Computed values

Task: estimate the ωB97X-D3(BJ) result for gaseous BiCl2⁺ (singlet, cation of: bismuth dichloride).
Answer: Hirshfeld charge on Bi 1.02 e and Hirshfeld charge per Cl atom -0.01 e

Q: What does ωB97X-D3(BJ) give for gaseous BiH2⁻ (singlet, anion of: bismuth dihydride)?
A: The Hirshfeld charge on Bi is -0.70 e and the Hirshfeld charge per H atom is -0.15 e.

Q: What does ωB97X-D3(BJ) give for gaseous BiBr2 (name: bismuth dibromide)?
A: The Hirshfeld charge on Bi is 0.38 e, the Hirshfeld charge per Br atom is -0.19 e, the Hirshfeld N_α − N_β for the Bi atom is 0.85 and the Hirshfeld spin population per Br atom is 0.08.

Task: estimate the ωB97X-D3(BJ) result for gaseous BiCl3⁻ (doublet, anion of: bismuth trichloride).
Answer: Hirshfeld charge on Bi 0.32 e, least positive Hirshfeld partial charge among the chlorine atoms -0.49 e, most positive Hirshfeld charge on a single Cl atom -0.33 e, Hirshfeld N_α − N_β for the Bi atom 0.84, lowest Hirshfeld spin population among the chlorine atoms 0.05 and maximum Hirshfeld spin population ρ_s(Cl) 0.06

Q: What does ωB97X-D3(BJ) give for gaseous Bi(vinyl) (name: vinylbismuth)?
A: The Hirshfeld charge on Bi is 0.15 e, the Hirshfeld charge on the vinyl group is -0.15 e, the Hirshfeld N_α − N_β for the Bi atom is 1.85 and the Hirshfeld spin density on the vinyl ligand is 0.15.

Task: estimate the ωB97X-D3(BJ) result for gaseous BiPh (name: phenylbismuth).
Answer: Hirshfeld charge on Bi 0.17 e, Hirshfeld charge on the phenyl ligand -0.16 e, Hirshfeld N_α − N_β for the Bi atom 1.84 and Hirshfeld spin population on the phenyl ligand 0.16

Task: estimate the ωB97X-D3(BJ) result for gaseous Bi(OMe)2⁺ (singlet, cation of: dimethoxobismuth).
Answer: Hirshfeld charge on Bi 1.08 e and Hirshfeld charge on each methoxy ligand -0.04 e

Q: What does ωB97X-D3(BJ) give for gaseous Bi(OH)2⁺ (singlet, cation of: dihydroxobismuth)?
A: The Hirshfeld charge on Bi is 1.15 e, the q_min (Hirshfeld, one OH ligand) is -0.08 e and the most positive Hirshfeld (stockholder) charge on a coordinated OH group is -0.06 e.